According to LDA, a neutral V(Y) center in Al₂InYN₄ (space group I4̄, tetragonal) (40-atom host supercell) has a net spin moment of the cell of 3 μB and a largest spin moment on one atom of 0.383 μB.

At the TM level, TlKRb₂Br₄ (space group P2/m, monoclinic) shows a calculated widest gap near the Fermi level of 3.730 eV and a calculated gap between filled and empty levels of 3.730 eV.